Computed values

## Nb₃Ta₂Mo (space group Amm2)
PBEsol results
longitudinal speed of sound in a polycrystal: 4.739 km/s
transverse speed of sound in a polycrystal: 1.991 km/s
elastic Debye temperature: 260.1 K

## Sr₂PtPd (space group Fm-3m)
PET-OMAD-S (machine-learned potential) results
longitudinal speed of sound in a polycrystal: 3.179 km/s
transverse speed of sound in a polycrystal: 1.635 km/s
elastic Debye temperature: 189.3 K

## ScAg₅ (space group F-43m)
HSE06 results
longitudinal speed of sound in a polycrystal: 3.866 km/s
transverse speed of sound in a polycrystal: 1.874 km/s
elastic Debye temperature: 234.8 K

## TiAgGa (space group Amm2)
PBEsol results
longitudinal speed of sound in a polycrystal: 5.183 km/s
transverse speed of sound in a polycrystal: 2.800 km/s
elastic Debye temperature: 369.5 K

## Mn2GeSe4 (space group I-42m)
r²SCAN results
remark: doubtful: it relaxed to a cell whose proportions differ from the given one's by over 8%
longitudinal speed of sound in a polycrystal: 3.312 km/s
transverse speed of sound in a polycrystal: 1.729 km/s
elastic Debye temperature: 193.4 K

## La₂CuNi₂ (space group Immm)
PBEsol results
longitudinal speed of sound in a polycrystal: 3.707 km/s
transverse speed of sound in a polycrystal: 1.557 km/s
elastic Debye temperature: 197.0 K

## Nb₃Zn (space group Pm-3n)
PET-OMat-S (machine-learned potential) results
longitudinal speed of sound in a polycrystal: 4.660 km/s
transverse speed of sound in a polycrystal: 1.766 km/s
elastic Debye temperature: 230.2 K

## MgLaRh₄ (space group F-43m)
PET-OMAD-S (machine-learned potential) results
longitudinal speed of sound in a polycrystal: 4.675 km/s
transverse speed of sound in a polycrystal: 2.054 km/s
elastic Debye temperature: 267.5 K

## InGa₂AlP₃Sb (space group Cm)
PBEsol results
longitudinal speed of sound in a polycrystal: 5.233 km/s
transverse speed of sound in a polycrystal: 2.938 km/s
elastic Debye temperature: 340.3 K

## L12 AgCu3 (space group Pm-3m)
EAM (force field) results
longitudinal speed of sound in a polycrystal: 3.827 km/s
transverse speed of sound in a polycrystal: 1.481 km/s
elastic Debye temperature: 209.7 K

## Tl₂In₃Br₃I₂ (space group C2/m)
PBEsol results
longitudinal speed of sound in a polycrystal: 2.038 km/s
transverse speed of sound in a polycrystal: 0.971 km/s
elastic Debye temperature: 97.84 K

## Zr₂V₂SnGe (space group Imma)
HSE06 results
longitudinal speed of sound in a polycrystal: 5.540 km/s
transverse speed of sound in a polycrystal: 2.832 km/s
elastic Debye temperature: 360.1 K

## Mg₂CdHgTe₄ (space group Pm)
PBEsol results
longitudinal speed of sound in a polycrystal: 2.458 km/s
transverse speed of sound in a polycrystal: 1.305 km/s
elastic Debye temperature: 134.8 K

## W₃Ir (space group Pm-3n)
PET-OMAD-S (machine-learned potential) results
longitudinal speed of sound in a polycrystal: 4.829 km/s
transverse speed of sound in a polycrystal: 2.368 km/s
elastic Debye temperature: 318.6 K

## Li₂AcBSe₂S₂ (space group Fmm2)
PBEsol results
longitudinal speed of sound in a polycrystal: 4.494 km/s
transverse speed of sound in a polycrystal: 2.484 km/s
elastic Debye temperature: 305.3 K

## Mo₆AgNi (space group Pm-3)
MACE-MPA-0 (machine-learned potential) results
longitudinal speed of sound in a polycrystal: 6.237 km/s
transverse speed of sound in a polycrystal: 2.848 km/s
elastic Debye temperature: 384.3 K

## MoPd₃Se₈ (space group R-3)
r²SCAN results
longitudinal speed of sound in a polycrystal: 4.472 km/s
transverse speed of sound in a polycrystal: 2.212 km/s
elastic Debye temperature: 273.0 K

## Sr3CaPt4Ga2 (space group C2)
PBEsol results
longitudinal speed of sound in a polycrystal: 3.687 km/s
transverse speed of sound in a polycrystal: 1.954 km/s
elastic Debye temperature: 230.5 K

## La₂CdSi (space group Fm-3m)
MACE-MPA-0 (machine-learned potential) results
longitudinal speed of sound in a polycrystal: 3.156 km/s
transverse speed of sound in a polycrystal: 1.347 km/s
elastic Debye temperature: 150.1 K

## Zr₄Nb₃VW₄ (space group P2/m)
PBEsol results
longitudinal speed of sound in a polycrystal: 4.973 km/s
transverse speed of sound in a polycrystal: 2.358 km/s
elastic Debye temperature: 299.3 K

## CaSc₃N (space group Pm-3m)
PET-OMat-S (machine-learned potential) results
longitudinal speed of sound in a polycrystal: 5.474 km/s
transverse speed of sound in a polycrystal: 2.453 km/s
elastic Debye temperature: 300.4 K

## TiAuAl (space group Immm)
PBEsol results
longitudinal speed of sound in a polycrystal: 4.872 km/s
transverse speed of sound in a polycrystal: 2.527 km/s
elastic Debye temperature: 334.8 K

## Sc₆As₂PSe₃ (space group C2/m)
PBEsol results
longitudinal speed of sound in a polycrystal: 5.976 km/s
transverse speed of sound in a polycrystal: 3.496 km/s
elastic Debye temperature: 429.8 K

## HfZr₅Ga₃O₃ (space group Cm)
PBEsol results
longitudinal speed of sound in a polycrystal: 5.254 km/s
transverse speed of sound in a polycrystal: 2.537 km/s
elastic Debye temperature: 340.7 K

## SrCa₂Te₂Se (space group C2/m)
PBEsol results
remark: doubtful: it relaxed to a cell whose proportions differ from the given one's by over 8%
longitudinal speed of sound in a polycrystal: 4.120 km/s
transverse speed of sound in a polycrystal: 2.415 km/s
elastic Debye temperature: 254.6 K

## MgCd3Zr4Zn4 (space group I4mm)
PBEsol results
longitudinal speed of sound in a polycrystal: 4.333 km/s
transverse speed of sound in a polycrystal: 2.316 km/s
elastic Debye temperature: 289.5 K

## Nb₃Ru (space group Fm-3m)
PET-OMAD-S (machine-learned potential) results
longitudinal speed of sound in a polycrystal: 5.577 km/s
transverse speed of sound in a polycrystal: 2.793 km/s
elastic Debye temperature: 368.2 K

## BeCuAgSiS4 (space group I-4)
BEEF-vdW results
longitudinal speed of sound in a polycrystal: 5.448 km/s
transverse speed of sound in a polycrystal: 2.824 km/s
elastic Debye temperature: 355.9 K

## ZrAl₂B₆ (space group R-3m)
r²SCAN results
longitudinal speed of sound in a polycrystal: 9.432 km/s
transverse speed of sound in a polycrystal: 5.523 km/s
elastic Debye temperature: 867.3 K

## TiTa₂W₃ (space group Amm2)
PBEsol results
longitudinal speed of sound in a polycrystal: 4.663 km/s
transverse speed of sound in a polycrystal: 2.300 km/s
elastic Debye temperature: 303.4 K

## CaZnGe (space group F-43m)
PET-MAD-S 1.6 (machine-learned potential) results
longitudinal speed of sound in a polycrystal: 4.430 km/s
transverse speed of sound in a polycrystal: 2.309 km/s
elastic Debye temperature: 276.1 K

## Mo3As2P (space group P-62c)
PBEsol results
longitudinal speed of sound in a polycrystal: 6.639 km/s
transverse speed of sound in a polycrystal: 3.778 km/s
elastic Debye temperature: 504.2 K